DFT results

At the r2SCAN+rVV10 level, C10H13ClN6O3 (P-1) shows an average atomic basin volume of carbon from Bader analysis of 6.9 Å3, an average atomic basin volume of hydrogen from Bader analysis of 4.4 Å3, an average atomic basin volume of oxygen from Bader analysis of 14.0 Å3, an average atomic basin volume of nitrogen from Bader analysis of 16.3 Å3 and an average atomic basin volume of chlorine from Bader analysis of 32.9 Å3.